{"formula": "TaC", "sg": "Fm3̄m, no. 225", "case": "vacancy-assisted Rh migration, Ta sublattice, paired with V_Ta, rich limits at the elemental references or the onset of spontaneous vacancy formation, other compounds not considered", "xc": "PBEsol on r²SCAN geometries", "remark": "the same calculation in r2SCAN missed its lab check; diffusion in real samples may be far faster", "diffusion activation energy at the equilibrium vacancy concentration under Ta-rich conditions [eV]": 7.77, "diffusion activation energy at the equilibrium vacancy concentration under C-rich conditions [eV]": 7.34}
{"formula": "MoP", "sg": "P-6m2", "case": "La migration by the vacancy mechanism, on Mo's site, paired with a vacancy of Mo, rich limits set by the pure elements or spontaneous vacancies, ignoring other compounds", "xc": "PBEsol on r²SCAN geometries", "remark": "the same calculation in r2SCAN missed its lab check; a structure wasn't relaxed in its final electronic state; a saddle isn't fully relaxed; an upper bound; diffusion in real samples may be far faster", "diffusion activation energy at the equilibrium vacancy concentration under Mo-rich conditions [eV]": 6.06, "diffusion activation energy at the equilibrium vacancy concentration under P-rich conditions [eV]": 4.53}
{"formula": "W₂C", "sg": "P3̄1m, no. 162", "case": "vacancy-assisted Cd migration, W sublattice, paired with V_W, rich limits at the elemental references or the onset of spontaneous vacancy formation, other compounds not considered", "xc": "optB86b-vdW on r²SCAN geometries", "remark": "the same calculation in r2SCAN missed its lab check; diffusion in real samples may be far faster", "diffusion activation energy at the equilibrium vacancy concentration under W-rich conditions [eV]": 4.57, "diffusion activation energy at the equilibrium vacancy concentration under C-rich conditions [eV]": 4.49}
{"formula": "Nb₂N", "sg": "P3̄1m, no. 162", "case": "vacancy-assisted Rh migration, Nb sublattice, paired with V_Nb, rich limits at the elemental references or the onset of spontaneous vacancy formation, other compounds not considered", "xc": "optB86b-vdW on r²SCAN geometries", "remark": "the same calculation in r2SCAN missed its lab check; diffusion in real samples may be far faster", "diffusion activation energy at the equilibrium vacancy concentration under Nb-rich conditions [eV]": 5.55, "diffusion activation energy at the equilibrium vacancy concentration under N-rich conditions [eV]": 3.97}
{"formula": "Ni₂Al₃", "sg": "P3̄m1, no. 164", "case": "vacancy-assisted K migration, Ni sublattice, paired with V_Ni, rich limits at the elemental references or the onset of spontaneous vacancy formation, other compounds not considered", "xc": "r2SCAN", "remark": "this method missed its lab check; an upper bound; diffusion in real samples may be far faster", "diffusion activation energy at the equilibrium vacancy concentration under Ni-rich conditions [eV]": 2.76, "diffusion activation energy at the equilibrium vacancy concentration under Al-rich conditions [eV]": 1.16}
{"formula": "TiSi", "sg": "Pnma, no. 62", "case": "vacancy-assisted Ir migration, substituting for Si, with an Si vacancy partner, cell setting b < c < a, rich conditions bounded by the elemental phases or by spontaneous vacancy formation, other compounds neglected", "xc": "r2SCAN", "remark": "this method missed its lab check; an upper bound; diffusion in real samples may be far faster", "diffusion activation energy at the equilibrium vacancy concentration under Ti-rich conditions [eV]": 3.77, "diffusion activation energy at the equilibrium vacancy concentration under Si-rich conditions [eV]": 5.37}
{"formula": "TiB₂", "sg": "P6/mmm, no. 191", "case": "vacancy-assisted Li migration, Ti sublattice, paired with V_Ti, rich limits at the elemental references or the onset of spontaneous vacancy formation, other compounds not considered", "xc": "optB86b-vdW on r²SCAN geometries", "remark": "the same calculation in r2SCAN missed its lab check; may not be converged with the cell's size; diffusion in real samples may be far faster", "diffusion activation energy at the equilibrium vacancy concentration under Ti-rich conditions [eV]": 10.60, "diffusion activation energy at the equilibrium vacancy concentration under B-rich conditions [eV]": 7.31}
{"formula": "TaSi₂", "sg": "P6₂22, no. 180", "case": "vacancy-assisted Ga migration, Si sublattice, paired with V_Si, rich limits at the elemental references or the onset of spontaneous vacancy formation, other compounds not considered", "xc": "RPBE on r²SCAN geometries", "remark": "the same calculation in r2SCAN missed its lab check; diffusion in real samples may be far faster", "diffusion activation energy at the equilibrium vacancy concentration under Ta-rich conditions [eV]": 1.87, "diffusion activation energy at the equilibrium vacancy concentration under Si-rich conditions [eV]": 2.53}